Calculated properties

| compound | space group | theory | avg. Bader vol. (N) [Å³] | avg. Bader vol. (H) [Å³] | avg. Bader vol. (Cu) [Å³] | avg. Bader vol. (C) [Å³] | avg. Bader vol. (Br) [Å³] |
|---|---|---|---|---|---|---|---|
| C₆H₁₆Br₄Cu₂N₂ | P2₁/c, #14 | r²SCAN+rVV10 | 10.0 | 5.3 | 15.3 | 8.1 | 34.7 |